First-principles data

Tris(methylcyclopentadienyl)yttrium adsorbed on a full inhibitor layer of butanethiol (bound by BuSH + OH* → C4H9S* + H2O; 3.3 per nm²) on OH-terminated amorphous HfO2 (6.7 OH nm⁻²) (supercell area of 1.19 nm²) was studied in r2SCAN+rVV10 (remark: crowded by its periodic images; one patch of a glass that a learned potential made), where its minimum Y(molecule)–H(inhibitor) distance equals 3.12 Å, its vertical distance of the precursor's Y above the undisturbed layer's highest heavy atom equals 0.8 Å and its Bader net charge of the adsorbate equals 0.01 e.